transition-state theory on rev-vdW-DF2//r²SCAN+rVV10 gives the reaction [C2H5O]* + Hf(NMe2)4 → NMe2* + [C2H5O]Hf(NMe2)3 (Hf(NMe2)4 = tetrakis(dimethylamido)hafnium) at a full inhibitor layer of ethanol (bound by EtOH + OH* → C2H5O* + H2O; 5.4 per nm²), less one molecule per cell, on non-crystalline Al2O3 with 7.2 surface OH groups per square nanometer (1.11 nm² surface unit cell, gas-phase pressure of 10 Pa) (remark: not checked against measurements; from a constrained structure, not a true saddle; one patch of a glass that a learned potential made; the separated products may be too high; the slab has a lower form; with estimated vibrations) a log10(net TOF / s⁻¹) at 150 °C, without competing reactions of -12.5, a log10(net TOF / s⁻¹) at 250 °C, without competing reactions of -11.1 and a log10(net TOF / s⁻¹) at 350 °C, without competing reactions of -10.2.

transition-state theory on optB88-vdW//r²SCAN+rVV10 predicts that the reaction RuO4 → RuO4* (in which the surface's Si-N bond parts) at a full inhibitor layer of CF3COOH (bound by CF3COOH + NH2* → C2O2F3* + NH3; 3.4 per nm²) on amorphous Si3N4, surface groups: 4.3 NH2/nm² + 4.3 NH/nm² (1.16 nm² surface unit cell, gas-phase pressure of 10 Pa) (remark: not checked against measurements; from a constrained structure, not a true saddle; its edge-sharing tetrahedra may be unusually reactive; one patch of a glass that a learned potential made; the final products' energy is unknown; the slab has a lower form; with estimated vibrations) has a log10(net TOF / s⁻¹) at 150 °C, without competing reactions of -36.6, a log10(net TOF / s⁻¹) at 250 °C, without competing reactions of -29.5 and a log10(net TOF / s⁻¹) at 350 °C, without competing reactions of -24.6.

transition-state theory on optB88-vdW//r²SCAN+rVV10 gives the reaction O-H* + Ru(EtCp)(NC4H4) → O-Ru(NC4H4)* + EtCpH (Ru(EtCp)(NC4H4) = (ethylcyclopentadienyl)(pyrrolyl)ruthenium) on amorphous MoO3 with 4.1 × 10¹⁴ OH/cm² (model of Mo native oxide) (1.46 nm² surface unit cell, gas-phase pressure of 10 Pa) (remark: r2SCAN+rVV10 missed its lab check on sticking probabilities; one patch of a glass that a learned potential made; with estimated vibrations) a log10(net TOF / s⁻¹) at 150 °C, without competing reactions of -7.5, a log10(net TOF / s⁻¹) at 250 °C, without competing reactions of -3.3, a log10(net TOF / s⁻¹) at 350 °C, without competing reactions of -2.3 and a log10(net TOF / s⁻¹) at 450 °C, without competing reactions of -1.8.

transition-state theory on optB88-vdW//r²SCAN+rVV10 gives the reaction C2H5O* → C2H5* + O* at a full inhibitor layer of ethanol (bound by EtOH → C2H5O* + ½ H2; 5.7 per nm²) on clean (0001) surface of ruthenium (1.57 nm² periodic slab model) (remark: r2SCAN+rVV10 missed its lab check on layers' densities and losses; the loss may only thin the layer; the product can fall back, so it assumes a further step that takes 1 s; the products may lie far above their lowest places; the reference surface relaxed to a lower form; with estimated vibrations) a log10(net TOF / s⁻¹) at 150 °C, without competing reactions of -3.6, a log10(net TOF / s⁻¹) at 250 °C, without competing reactions of -2.9, a log10(net TOF / s⁻¹) at 350 °C, without competing reactions of -2.5 and a log10(net TOF / s⁻¹) at 450 °C, without competing reactions of -2.2.

transition-state theory on rev-vdW-DF2//r²SCAN+rVV10 predicts that the reaction C4H10O3P* + H2O → BuPO3H2 + OH* at a full inhibitor layer of butylphosphonic acid (bound by BuPO3H2 + OH* → PC4H10O3* + H2O; 3.4 per nm²) on non-crystalline TiO2 with 4.1 surface OH groups per square nanometer (1.46 nm² surface unit cell, gas-phase pressure of 10 Pa) (remark: r2SCAN+rVV10 missed its lab check on layers' densities and losses; an unconfirmed saddle; one patch of a glass that a learned potential made; the loss may only thin the layer; the products lie above the transition state; the saddle covers only an earlier part of the step; the saddle covers only part of the step; the top comes before the co-reactant splits; with estimated vibrations) has a log10(net TOF / s⁻¹) at 150 °C, without competing reactions of -13.1, a log10(net TOF / s⁻¹) at 250 °C, without competing reactions of -10.2, a log10(net TOF / s⁻¹) at 350 °C, without competing reactions of -8.3 and a log10(net TOF / s⁻¹) at 450 °C, without competing reactions of -6.8.

transition-state theory on optB88-vdW//r²SCAN+rVV10 predicts that the reaction O-H* + butanal → O-(butanal·H)* on amorphous SiO2 with 4.1 OH per nm² (1.45 nm² cell, gas at 10 Pa) (remark: r2SCAN+rVV10 missed its lab check on sticking probabilities; one patch of a glass that a learned potential made; the product can fall back, so it assumes a further step that takes 1 s; the slab has a lower form) has a log10(net TOF / s⁻¹) at 150 °C, without competing reactions of -8.0, a log10(net TOF / s⁻¹) at 250 °C, without competing reactions of -8.1, a log10(net TOF / s⁻¹) at 350 °C, without competing reactions of -9.1 and a log10(net TOF / s⁻¹) at 450 °C, without competing reactions of -9.8.

transition-state theory on optB88-vdW//r²SCAN+rVV10 predicts that the reaction [C4H10O3P]H* + MoCl5 → [C4H10O3P]MoCl4* + HCl at a full inhibitor layer of butylphosphonic acid (bound by BuPO3H2 → PC4H10O3* + ½ H2; 5.4 per nm²) on bare W(110) (1.48 nm² cell, gas at 10 Pa) (remark: not checked against measurements; each molecule is taken to wait as the bound ion; from a constrained structure, not a true saddle; the adsorbed precursor is ionized, so this holds only at about one per cell; with estimated vibrations) has a log10(net TOF / s⁻¹) at 250 °C, without competing reactions of -14.2, a log10(net TOF / s⁻¹) at 400 °C, without competing reactions of -8.6 and a log10(net TOF / s⁻¹) at 550 °C, without competing reactions of -6.5.

transition-state theory on rev-vdW-DF2//r²SCAN+rVV10 predicts that the reaction Hf(OiPr)4 → Hf(OiPr)3* + OiPr* (Hf(OiPr)4 = tetraisopropoxohafnium) at a full inhibitor layer of aniline (bound by aniline → C6H6N* + ½ H2; 5.4 per nm²), less one molecule per cell, on clean (111) surface of copper (1.48 nm² surface unit cell, gas-phase pressure of 10 Pa) (remark: not checked against measurements; from a constrained structure, not a true saddle; the final products' energy is unknown; with estimated vibrations) has a log10(net TOF / s⁻¹) at 150 °C, without competing reactions of -37.4, a log10(net TOF / s⁻¹) at 250 °C, without competing reactions of -31.1 and a log10(net TOF / s⁻¹) at 350 °C, without competing reactions of -26.7.

transition-state theory on optB88-vdW//r²SCAN+rVV10 gives the reaction O-H* + Hf(NEtMe)4 → O-Hf(NEtMe)3* + HNEtMe (Hf(NEtMe)4 = tetrakis(ethylmethylamido)hafnium) at a full inhibitor layer of butylphosphonic acid (bound by BuPO3H2 + OH* → PC4H10O3* + H2O; 3.3 per nm²) on non-crystalline HfO2 with 6.7 surface OH groups per square nanometer (1.19 nm² surface unit cell, gas-phase pressure of 10 Pa) (remark: not checked against measurements; a structure isn't fully relaxed; from a constrained structure, not a true saddle; one patch of a glass that a learned potential made; other bonds change too; the final products' energy is unknown; with estimated vibrations) a log10(net TOF / s⁻¹) at 150 °C, without competing reactions of -47.7, a log10(net TOF / s⁻¹) at 250 °C, without competing reactions of -39.9 and a log10(net TOF / s⁻¹) at 350 °C, without competing reactions of -34.7.

transition-state theory on rev-vdW-DF2//r²SCAN+rVV10 predicts that the reaction [C2H6N]* + Mo(C6H6)2 → [C2H6N]Mo(C6H6)* + C6H6 at a full inhibitor layer of bis(dimethylamino)dimethylsilane (bound by SiMe2(NMe2)2 → SiC4H12N* + C2H6N*; 1.1 per nm²), less one molecule per cell, on clean TiN(100) (1.78 nm² surface unit cell, gas-phase pressure of 10 Pa) (remark: not checked against measurements; a structure isn't fully relaxed; from a constrained structure, not a true saddle; its electronic state is in doubt; with estimated vibrations) has a log10(net TOF / s⁻¹) at 150 °C, without competing reactions of -18.3, a log10(net TOF / s⁻¹) at 250 °C, without competing reactions of -14.8 and a log10(net TOF / s⁻¹) at 350 °C, without competing reactions of -12.4.

transition-state theory on optB88-vdW//r²SCAN+rVV10 gives the reaction Hf(NMe2)4 → C8H23HfN4* + H* (by C-H scission; Hf(NMe2)4 = tetrakis(dimethylamido)hafnium) at a full inhibitor layer of bis(dimethylamino)dimethylsilane (bound by SiMe2(NMe2)2 → SiC6H17N2* + ½ H2; 2.0 per nm²), less one molecule per cell, on clean (110) surface of molybdenum (1.54 nm² surface unit cell, gas-phase pressure of 10 Pa) (remark: not checked against measurements; an unconfirmed saddle; assumes that the H is carried off; the inhibitors move aside, over an unknown barrier; with estimated vibrations) a log10(net TOF / s⁻¹) at 150 °C, without competing reactions of 2.3, a log10(net TOF / s⁻¹) at 250 °C, without competing reactions of 0.7 and a log10(net TOF / s⁻¹) at 350 °C, without competing reactions of -0.4.

transition-state theory on r²SCAN+rVV10 predicts that the reaction [C2H5O]* + HfCl4 → Cl* + [C2H5O]HfCl3 at a full inhibitor layer of ethanol (bound by EtOH + OH* → C2H5O* + H2O; 5.6 per nm²) on Cu2O(100) with 5.6 bridging OH/nm² (model of native copper oxide) (1.43 nm² surface unit cell, gas-phase pressure of 10 Pa) (remark: not checked against measurements; a higher saddle may lie on the way; an unconfirmed saddle; other bonds change too; the separated products may be too high; with estimated vibrations) has a log10(net TOF / s⁻¹) at 150 °C, without competing reactions of -5.6, a log10(net TOF / s⁻¹) at 250 °C, without competing reactions of -4.5 and a log10(net TOF / s⁻¹) at 350 °C, without competing reactions of -3.8.

transition-state theory on r²SCAN+rVV10 predicts that the reaction Cl* + PH2(tBu) → PH(tBu)* + HCl (PH2(tBu) = (tert-butyl)phosphine) on Si(100)-(2×1) with Cl-Si-Si-Cl surface dimers (one Cl per dimer atom) (1.18 nm² surface unit cell, gas-phase pressure of 10 Pa) (remark: this method missed its lab check on sticking probabilities; a higher saddle may lie on the way; the saddle may be that of another motion) has a log10(net TOF / s⁻¹) at 150 °C, without competing reactions of -11.4, a log10(net TOF / s⁻¹) at 250 °C, without competing reactions of -9.5, a log10(net TOF / s⁻¹) at 350 °C, without competing reactions of -8.2 and a log10(net TOF / s⁻¹) at 450 °C, without competing reactions of -7.2.

transition-state theory on rev-vdW-DF2//r²SCAN+rVV10 predicts that the reaction CoCp2 → Co(C5H5)* + C5H5* (CoCp2 = bis(cyclopentadienyl)cobalt) at a full inhibitor layer of aniline (bound by aniline → C6H6N* + ½ H2; 2.0 per nm²) on bare Co(0001) (1.47 nm² cell, gas at 10 Pa) (remark: not checked against measurements; a surface atom is drawn up, over an unknown barrier; an upper limit; from a constrained structure, not a true saddle; its electronic state is in doubt; the final products' energy is unknown; the true top may be higher; with estimated vibrations) has a log10(net TOF / s⁻¹) at 150 °C, without competing reactions of -28.3, a log10(net TOF / s⁻¹) at 250 °C, without competing reactions of -23.1 and a log10(net TOF / s⁻¹) at 350 °C, without competing reactions of -19.6.